DFT results

| Crystal | Symmetry | System | Theory | E_vac − EF [eV] |
|---|---|---|---|---|
| cubic CuAu3 | Pm-3m | (110)-oriented surface, half a plane of CuAu termination above 2 Au | DFT-r2SCAN | 4.91 |